Simulation summary

formula  space group  case  theory  remark  E_surf [J/m²]
rhombohedral Ca4Pt3Ag (10-10) surface  R-3m, no. 166  7.1 Å thin film  MACE-MPA-0 (machine-learned potential)  -  0.8
rhombohedral Nb4W3 (0001) surface  R-3m, no. 166  6.5 Å thin film  GGA-PBEsol  -  3.7
tetragonal Mn4Co3Ni (100) surface  I4/mmm, no. 139  4.0 Å thin film  HSE12  doubtful: it includes the strain energy of another functional's geometry  1.3
tetragonal Rb2HgGeSe4 (100) surface  I-4, no. 82  7.7 Å thin film  PET-OMat-S (machine-learned potential)  -  0.1
MgZr3Rh4  R-3m  (11-20) surface, 6.8 Å film  HSE06  doubtful: it includes the strain energy of another functional's geometry  1.6
Zr2Ta2Rh  I4/mmm  (101) surface, 9.7 Å film  GGA-PBEsol  -  2.4
tetragonal Ta3Au (110) surface  P4/mmm, no. 123  9.5 Å thin film  EAM (force field)  -  1.6
triclinic InAlSe2 (010) surface  P-1, no. 2  15.1 Å thin film  LDA  doubtful: it includes the strain energy of another functional's geometry  0.3
rhombohedral In3Te2 (11-20) surface  R-3m, no. 166  4.3 Å thin film  vdW-DF3-opt1  doubtful: it includes the strain energy of another functional's geometry  0.4
tetragonal Au4Ag4Sn (110) surface  I4/mmm, no. 139  12.6 Å thin film  HSE12s  doubtful: it includes the strain energy of another functional's geometry  0.9
tetragonal AuAl (101) surface  I4/mcm, no. 140  10.5 Å thin film  HSE06  doubtful: it includes the strain energy of another functional's geometry  1.1
trigonal RbCoBiCl6 (11-20) surface  P312, no. 149  10.0 Å thin film  r2SCAN+rVV10  doubtful: it includes the strain energy of another functional's geometry  0.2
orthorhombic K2AuCoO4 (010) surface  Amm2, no. 38  8.8 Å thin film  SevenNet-0+D3(BJ) (machine-learned potential)  -  0.3
tetragonal RuPdGa2 (110) surface  P4/mmm, no. 123  10.8 Å thin film  r²SCAN  -  1.4
rhombohedral Pb3SnS3Se (11-20) surface  R3m, no. 160  6.3 Å thin film  HISS+SOC  doubtful: it includes the strain energy of another functional's geometry  0.4
monoclinic Ti2Mo3Si4 (100) surface  P2_1/c, no. 14  12.3 Å thin film  mBEEF  doubtful: it includes the strain energy of another functional's geometry  1.9
K2NaCrF6  Fm-3m  (110) surface, 8.8 Å film  MACE-MPA-0 (machine-learned potential)  -  0.5
orthorhombic BaYNO (100) surface  Pca2_1, no. 29  7.1 Å thin film  SevenNet-0+D3(BJ) (machine-learned potential)  -  0.9
monoclinic Pd7Cu5 (100) surface  C2/m, no. 12  10.8 Å thin film  r2SCAN+SOC  doubtful: it includes the strain energy of another functional's geometry  1.8
tetragonal Mg4ZnIn5 (101) surface  P4/mmm, no. 123  6.3 Å thin film  LDA  doubtful: it includes the strain energy of another functional's geometry  0.7
monoclinic Rh2AsBi (010) surface  P2_1/c, no. 14  9.8 Å thin film  PET-OMat-S (machine-learned potential)  -  0.8
monoclinic GaAlP2 (001) surface  P2_1/m, no. 11  6.4 Å thin film  GGA-PBEsol  -  0.8
hexagonal ScPt2Zn (10-10) surface  P6_3/mmc, no. 194  11.1 Å thin film  r²SCAN  -  2.0
trigonal InB2P2As (11-20) surface  P3m1, no. 156  5.2 Å thin film  PET-OMAD-S (machine-learned potential)  -  0.7